Computed values

Task: estimate the N12-SX result for the (100) surface of BaMgAsF [P4/nmm] (13.1 Å film).
Answer: ionisation energy 3.9 eV

Q: What does DFT (PBEsol) give for Rb₂VF₂Br₄(101) surface [I4/mmm, no. 139] (d_slab = 11.6 Å)?
A: The ionisation energy is 5.6 eV.

Q: What does DFT (r2SCAN) give for the (001) surface of wolframite-type GaTaO4 [P2/c] (7.4 Å film)?
A: The ionisation energy is 7.1 eV.

Task: estimate the TM result for ordered Sn₀.₄Ge₀.₆S₀.₄Se₀.₆(010) surface [Cm, no. 8] (d_slab = 7.9 Å).
Answer: ionisation energy 4.7 eV

Task: estimate the DFT (r2SCAN) result for a film with its surfaces parallel to the (010) planes of CaPb₂Te₃ (t ≈ 10 Å, outermost Ca atoms replaced with Sr).
Answer: ionisation energy 4.4 eV

Task: estimate the TM result for PbO₂(001) surface [C2/m, no. 12] (d_slab = 8.4 Å).
Answer: ionisation energy 7.5 eV

Q: What does hybrid DFT (HSE06) give for KGdTe₄(100) surface [P4/nbm, no. 125] (d_slab = 6.7 Å)?
A: The ionisation energy is 5.4 eV.

Task: estimate the DFT (PBEsol) result for the (001) surface of LiCdBO3 [P-1] (11.0 Å film).
Answer: ionisation energy 6.0 eV

Task: estimate the hybrid DFT (HSE06) result for CdSnS₂(112̄0) surface [P6₃mc, no. 186] (d_slab = 9.9 Å).
Answer: ionisation energy 5.7 eV

Q: What does PBEsol+U give for NbVO₅(100) surface [P4/nmm, no. 129] (d_slab = 10.2 Å)?
A: The ionisation energy is 7.2 eV.

Q: What does DFT (r2SCAN) give for CoRhF₆(112̄0) surface [R3̄, no. 148] (d_slab = 9.9 Å)?
A: The ionisation energy is 7.8 eV.

Q: What does HSEsol+SOC give for an ultrathin sheet of SnGeO₃ [P2₁/c, no. 14] (layer number N = 1)?
A: The ionisation energy is 6.5 eV.

Q: What does DFT (PBEsol) give for MgCu₂SiSSe₃(010) surface [Cm, no. 8] (d_slab = 11.9 Å)?
A: The ionisation energy is 5.5 eV.

Q: What does vdW-DF3-opt1 give for Mg₂Sn₂GeO₈(100) surface [C2/m, no. 12] (d_slab = 15.0 Å)?
A: The ionisation energy is 6.3 eV.

Task: estimate the DFT (r2SCAN) result for Mg₂AgGaSe₄(100) surface [I4̄2m, no. 121] (d_slab = 6.0 Å).
Answer: ionisation energy 6.0 eV

Task: estimate the hybrid DFT (HSE06) result for the (11-20) surface of CdHgSSe [P3m1] (6.3 Å film).
Answer: ionisation energy 6.3 eV

Q: What does PBEsol+D3(BJ) give for Sn₅S₆(110) surface [C2/m, no. 12] (d_slab = 11.8 Å) (remark: doubtful: the cells may differ in a second way, such as a distortion that only some of them made, so their differences needn't come from the stated change)?
A: The ionisation energy is 5.1 eV.

Q: What does rev-vdW-DF2 give for an ultrathin sheet of ordered W₀.₅Mo₀.₅Te₁.₅Se₀.₅ (remark: doubtful)?
A: The ionisation energy is 4.9 eV.

Q: What does r2SCAN+rVV10 give for an ultrathin sheet of Bi₃SbS₂Te₄ [Pm, no. 6] (2 ML) (remark: doubtful)?
A: The ionisation energy is 4.9 eV.

Task: estimate the HSE03 result for ordered InP₀.₂As₀.₈(010) surface [Imm2, no. 44] (d_slab = 10.7 Å).
Answer: ionisation energy 5.2 eV

Q: What does DFT-LDA give for an ultrathin sheet of PtPd₃Se₈ [C2/m, no. 12] (layer number N = 1)?
A: The ionisation energy is 5.8 eV.

Q: What does vdW-DF2 give for an ultrathin sheet of PtS₂Cl₂ [C2/m, no. 12] (4 ML)?
A: The ionisation energy is 7.0 eV.

Q: What does r2SCAN+D4 give for CuInS₂(112̄0) surface [R3m, no. 160] (d_slab = 5.8 Å)?
A: The ionisation energy is 4.8 eV.
Experiment gives CuInS2 (I-42d) an ionisation energy of 5.05 eV.

Task: estimate the r2SCAN+D3(BJ)-ATM result for Ce₂N₂Se(101̄1) surface [P3̄m1, no. 164] (d_slab = 9.1 Å).
Answer: ionisation energy 2.7 eV